{"compound": "CuInP2Se6 (monolayer, CuInP2S6-type)", "system": "at -1% biaxial strain, uniform polarization reversal at fixed lattice", "method": "PBEsol", "remark": "not checked against measurements", "switching barrier [meV per 10-atom cell]": 40.29}